DFT results

Q: What does LAK ΔSCF on r²SCAN geometries give for an O atom (neighbours Zn at 1.96 Å (which has 4 O), Zn at 2.01 Å (4 O), Zn at 2.09 Å (3 O), In at 2.11 Å (5 O); 2.73 Å from the defect) at an O vacancy holding one H (charge -1; as H on metal; the missing O was bonded to 2 In and 2 Zn; nearest metals Zn at 1.8 Å, In at 1.8 Å, Zn at 2.3 Å, In at 2.3 Å and Zn at 3.3 Å) in amorphous oxide of In and Zn in the atomic ratio 2:1 (remark: not checked against measurements; a learned potential made the glass; the structure isn't a minimum in HSE06; it may ionize in a larger cell; metals trap two of the electrons, and in HSE06 such forms are almost never as stable as charge +1; without the cell's charged background, about 0.2 eV higher per unit of positive charge)?
A: The O 1s binding energy relative to the average for oxygen in the defect-free film is 0.05 eV.

Q: What does r²SCAN ΔSCF on HSE06 geometries give for an O atom (bonded to 2 Si at 1.62 to 1.68 Å with an angle of 129°; 2.1 Å from the defect's centre; 5.3 Å into the amorphous Si4O5N2 from the other interface) at a Si dangling bond (backed by two N and one O) with added Cl (charge 0; 4.2 Å into the amorphous Si4O5N2 from the interface) in a stack of Si₄O₅N₂ layer on the (001) surface of silicon (remark: atoms' shifts narrowly missed their lab check; one small model of the interface)?
A: The O 1s BE shift vs. the same atom without the defect is 0.27 eV.